We ran PBEsol on Cu2V3Ta in Amm2, No. 38 and found that its average DOS within approximately ±0.4 eV of the Fermi level is 0.873 states/eV per atom and its formation energy referenced to the Fmmm phases of V2Cu and Ta2Cu is 29.45 meV/atom.
When a thin film exposing the (100) face of Mo2Y2Ge2C (slab thickness of about 9 Å, indexed in the ordered cell, Mo atoms nearest the surface replaced with Nb) is calculated with LDA, the WF is 3.63 eV.
When a neutral Mo interstitial in MoAs in P3m1, No. 156 (36-atom supercell) is calculated with r²SCAN, the maximum atomic displacement in the host lattice is 0.313 Å.
When a substitutional Br impurity at the Se site in Al2BaSe2Te2 in Cccm, No. 66 (1 in every 8 substituted) is calculated with HSE06, the computed largest gap near EF is 2.443 eV and the computed HOMO-LUMO energy gap ΔEHL is 0.000 eV.